formula & space group & method & hole mass along the a-axis [m_0] & hole effective mass along b [m_0] \\
\hline
monoclinic C$_{15}$H$_6$F$_4$INO & P2$_1$ & r2SCAN+rVV10 & 7.1 & 7.3 \\